| crystal | symmetry | functional | net magnetic moment μ [μB per atom] | measured |
|---|---|---|---|---|
| Na2CoCrF7 | No. 12 | r2SCAN meta-GGA | 0.3 | Na2CoCrF7 (Imma): saturation moment per atom = 0.00491 μB (spontaneous moment, extrapolated to 0 K, magnetisation) |